DFT results

Compound; Symmetry; System; Theory; Result
GeSiO4; Cmmm; +2% uniaxial strain along [001]; DFT-PBEsol; "strain energy 5.092 meV atom⁻¹; uniaxial stress (tension positive) 9.410 GPa"
rocksalt cesium chloride; -; +2% uniaxial strain along [110]; PET-OMAD-S (machine-learned potential); "strain energy 0.579 meV atom⁻¹; uniaxial stress (tension positive) 0.235 GPa"
ordered GaSe0.5S0.5; -; 2D slab, +2% biaxial strain in its plane; PET-OMAD-S+D3(BJ) (machine-learned potential); "strain energy 6.740 meV atom⁻¹; avg. in-plane σ2D (tension > 0) 1.800 N/m"
zincblende aluminum antimonide; -; -3% uniaxial strain along [111]; PET-MAD-S 1.6 (machine-learned potential); "strain energy 6.591 meV atom⁻¹; uniaxial stress (tension positive) -2.480 GPa"
orthorhombic IrWO5; Amm2, #38; -0.8% biaxial strain in the (001) plane; MACE-MPA-0 (machine-learned potential); "strain energy 2.555 meV atom⁻¹; avg. in-plane stress (+ = tension) -3.805 GPa"
2H-gold; -; +0.8% biaxial strain in the (11-20) plane; EAM (force field); "strain energy 1.187 meV atom⁻¹; avg. in-plane stress (+ = tension) 1.443 GPa"
BaPbZr2O6; Pmm2; +0.8% uniaxial strain along [001]; DFT-PBE; "strain energy 0.392 meV atom⁻¹; uniaxial stress (tension positive) 0.986 GPa"
gallium telluride; -; 2D slab, +1.5% biaxial strain in its plane; PET-OMat-S (machine-learned potential); "strain energy 3.491 meV atom⁻¹; avg. in-plane σ2D (tension > 0) 0.968 N/m"